Simulation summary

Q: What does rev-vdW-DF2 give for an ordered monolayer of the phosphonic acid C10H6F17O3P (R-PO(OH)2 → RPO3H* + ½ H2, R = 1H,1H,2H,2H-perfluorodecyl) on pristine Ir(111) (Γ = 2.24 molecules nm⁻², 1/cell) (remark: not checked against measurements)?
A: The work function of the surface without the monolayer is 5.79 eV.

Task: estimate the rev-vdW-DF2 result for an ordered monolayer of the carboxylic acid C13H26O2 (R-COOH → RCOO* + ½ H2, R = dodecyl) on pristine Cu(110) (Γ = 3.72 molecules nm⁻², 1/cell) (remark: not checked against measurements).
Answer: work function of the surface without the monolayer 4.73 eV

Task: estimate the optB88-vdW on rev-vdW-DF2 geometries result for an ordered monolayer of the carboxylic acid C7H5F9O2 (R-COOH → RCOO* + ½ H2, R = 1H,1H,2H,2H-perfluorohexyl) on bare Pt(111) (3.75 molecules per nm², 1 per cell) (remark: not checked against measurements; noisy by about 0.05 eV).
Answer: work function of the surface without the monolayer 5.98 eV